crystal & space group & system & functional & remark & result \\
\hline
lanthanum telluride La$_2$Te$_5$ & P2$_1$/m, No. 11 & P$_{\mathrm{Te}}$ center (site 5 of 5), 1/20 substitution & r2SCAN+D4 & - & average DOS within approximately ±0.4 eV of the Fermi level 0.208 states/eV per atom \\
NaLiBe2As2 & P-3m1 & - & PET-OMAD-S+D3(BJ) (machine-learned potential) & - & Voigt–Reuss–Hill shear modulus 39.93 GPa; VRH Young's modulus 95.38 GPa; C$_{11}$ 185.4 GPa; C$_{12}$ 42.57 GPa; C$_{13}$ 15.56 GPa; C$_{33}$ 49.68 GPa \\
MoSeTe$_3$Zr & P3m1, No. 156 & I$_{\mathrm{Te}}$ center (site 3 of 3), 1/12 substitution & r2SCAN+rVV10 & - & substitution energy E$_{sub}$ -0.70 eV \\
Rh-Ti-Al compound Rh$_{12}$Ti$_3$Al & Fmm2, No. 42 & - & PET-MAD-S 1.6 (machine-learned potential) & - & bulk modulus B$_0$ 218 GPa \\
scheelite-type strontium molybdate(VI) & - & Ta$_{\mathrm{Mo}}$ center, 1/4 substitution & DD-r2SCANH & doubtful: the cell may not be fully relaxed & calculated largest energy gap near the Fermi level 4.306 eV; calculated HOMO-LUMO energy gap ΔE$_{HL}$ 1.462 eV; maximum local spin moment 0.429 Bohr magnetons \\
A15 AuV$_3$ & - & Pd$_{\mathrm{Au}}$ center, 1/8 substitution & MS-PBEl & doubtful: it includes the strain energy of another functional's geometry & substitution energy E$_{sub}$ -0.43 eV \\
manganese chromium cobalt germanide MnCr$_3$Co$_4$Ge$_4$ & C2/m, No. 12 & - & PBEsol+DMFT & - & largest long-lived d-shell local moment in the paramagnetic state 3.194 Bohr magnetons; largest instantaneous d-electron local moment 3.423 Bohr magnetons \\
Cu$_2$HgSe$_2$SnTe$_2$ & Fmm2, No. 42 & neutral Se$_{\mathrm{Te}}$ center, 32-atom supercell, elemental reference states & r2SCAN & - & energy of formation -0.29 eV \\
LaZnSi & I-4m2 & (100) surface, 6.3 Å film & PBEsol & - & average DOS within approximately ±0.2 eV of the Fermi level 0.866 states/eV per atom \\
Sc-Ti-In compound ScTi$_3$In$_3$ & P6$_3$/m, No. 176 & (0001)-oriented surface, film thickness 9.4 Å & r2SCAN+SOC & doubtful: it includes the strain energy of another functional's geometry & γ$_{surf}$ 1.25 J m⁻² \\
Hg$_4$SSe$_2$Te & Pmm2, No. 25 & I$_{\mathrm{Se}}$ center, 1/8 substitution & WC & doubtful: it includes the strain energy of another functional's geometry & substitution energy E$_{sub}$ 0.09 eV \\
sodium gold telluride NaAuTe & P6$_3$/mmc, No. 194 & Zn$_{\mathrm{Au}}$ center, 1/8 substitution & r2SCAN & doubtful & substitution energy E$_{sub}$ 0.46 eV \\
hafnium tantalum molybdenum silicide Hf$_2$TaMoSi$_2$ & Pmn2$_1$, No. 31 & - & PET-OMAD-S (machine-learned potential) & - & Voigt–Reuss–Hill shear modulus 105.0 GPa; VRH Young's modulus 261.2 GPa; ν$_{VRH}$ 0.243; longitudinal wave speed c$_L$ in a polycrystal 5.204 km/s; v$_t$ (polycrystal) 3.031 km/s; Debye temperature (elastic) 391.6 K \\
Pt2Si & P31m & W substituting for Pt (4-fold site), 1 in 18 & PBEsol & - & average DOS within approximately ±0.4 eV of the Fermi level 0.357 states/eV per atom \\
Ba2Pt3AgSn4 & P-4m2 & neutral Sn-on-Pt antisite (5-fold site), 30-atom cell, from the pure elements & PET-OMat-S (machine-learned potential) & - & energy of formation 0.89 eV \\
L21 Fe$_2$MnSi & - & Be$_{\mathrm{Fe}}$ center, 6.25% Be-doped & r2SCAN & doubtful & average DOS within approximately ±0.4 eV of the Fermi level 0.630 states/eV per atom; spin polarization near the Fermi level 81.84 %; net spin magnetization integrated over the cell 24 Bohr magnetons; maximum local spin moment 2.814 Bohr magnetons \\
CaZrGe2O7 & C2 & - & WC & doubtful: it includes the strain energy of another functional's geometry & ΔH$_f$ -2.51 eV per atom \\
HfTa4Si3 & I4/mcm & (101) surface, 11.3 Å film & HSE12s & - & average DOS within approximately ±0.2 eV of the Fermi level 0.459 states/eV per atom \\
MgSc2In & Pmmm & (110) surface, 5.2 Å film & SG4 & - & average DOS within approximately ±0.2 eV of the Fermi level 1.656 states/eV per atom \\
Ba2TiS3Se & Immm & (010) surface, 12.2 Å film & PBEsol & - & E$_{vac}$ − E$_{VBM}$ 4.46 eV \\
delafossite CoO$_2$Pd & - & Ca$_{\mathrm{Pd}}$ center, 1/7 substitution & LDA & - & substitution energy E$_{sub}$ -2.87 eV \\
2H-vanadium(IV) sulfide & - & two-dimensional (2D) nanosheet, thickness of 4 layers & rev-vdW-DF2 & - & average nearest-neighbor distance ⟨d$_{NN}$⟩ 2.350 Å; vertical height h between the lowest and highest atoms 20.86 Å; average layer spacing d$_{avg}$ 5.958 Å \\
La-Cu-Pd-Ni compound La$_2$Cu$_3$Pd$_3$Ni$_4$ & Cmmm, No. 65 & - & PBEsol & - & average DOS within approximately ±0.4 eV of the Fermi level 0.771 states/eV per atom; enthalpy of mixing ΔH$_{mix}$ from the P6/mmm end members LaPd$_3$Ni$_2$ and LaCu$_3$Ni$_2$ -24.06 meV atom⁻¹ \\
Ge$_7$Si & Pm, No. 6 & neutral V$_{\mathrm{Si}}$ center (site 1 of 2), supercell size: 32 atoms, chemical potential limit: Si-rich & PET-OMat-S (machine-learned potential) & - & energy of formation 2.29 eV \\
Y6PdCu5 & Cmmm & - & PBEsol & - & ΔH$_f$ -0.33 eV per atom \\
Nb-Fe-Pd compound Nb$_2$FePd & P4/mmm, No. 123 & (110)-oriented surface, film thickness 6.0 Å & PBEsol & - & work function 4.31 eV \\
In6GaP5As2 & Cm & neutral Ga-on-As antisite (site 2 of 2), 42-atom cell, from the pure elements & r2SCAN & doubtful & energy of formation 2.05 eV \\
niobium tungsten molybdenum selenide Nb$_2$WMoSe$_8$ & P-6m2, No. 187 & neutral F$_{\mathrm{i}}$ center, 36-atom supercell, elemental reference states & rVV10 & - & energy of formation -1.19 eV \\
rubidium nickel oxide Rb$_3$NiO$_2$ & P4$_2$/mnm, No. 136 & (100)-oriented surface, film thickness 12.5 Å & r2SCAN & doubtful & spin polarization near the Fermi level -62.44 % \\
hexagonal perovskite Ba$_3$LaO$_9$Ru$_2$ & - & neutral Ag$_{\mathrm{i}}$ center, 30-atom supercell, elemental reference states & WC & doubtful: it includes the strain energy of another functional's geometry & energy of formation 2.71 eV \\
GaNO$_2$Zn$_2$ & Cmc2$_1$, No. 36 & - & SevenNet-0 (machine-learned potential) & - & ΔH$_f$ -1.15 eV per atom \\
Zr2TiV6Mn3 & Immm & - & r2SCAN & - & average DOS within approximately ±0.4 eV of the Fermi level 0.990 states/eV per atom; Voigt–Reuss–Hill shear modulus 42.76 GPa; VRH Young's modulus 118.5 GPa; enthalpy of mixing ΔH$_{mix}$ from the Immm end members TiV$_2$Mn and ZrV$_2$Mn 3.945 meV atom⁻¹; ν$_{VRH}$ 0.386; longitudinal wave speed c$_L$ in a polycrystal 5.799 km/s \\